Computed values

Within r2SCAN+rVV10, Ga2AlAs3 (I-4m2) is found to have a volume per atom of 23 Å^3/atom.

Zn16Si16PN31 (P1, no. 1) was studied in r2SCANh, where its volume per atom equals 10 Å^3/atom.

Within r2SCAN+rVV10, LiPdF6 (R-3, no. 148) is found to have a volume per atom of 11 Å^3/atom.

Within HSE06, ordered Mg0.5Cd0.5O (I-42d, no. 122) is found to have a volume per atom of 14 Å^3/atom.